Computed values

Task: estimate the result of a mean-field microkinetic model on r²SCAN+rVV10//rev-vdW-DF2 (worse than guessing on published processes) for Ru growth on Ru(10-11) by thermal ALD with alternating pulses of Ru(DMPD)2 and N2H4 (doses: 10 Pa for 2 s then 100 Pa for 10 s, with 5 s purges, dmpd: 2,4-dimethylpentadienyl) (remark: this model missed its lab check; the model has no sink for the precursor's carbon, so any that stays limits growth; self-limited growth).
Answer: net GPC (Ru, 400 °C) 0.69 atoms/nm²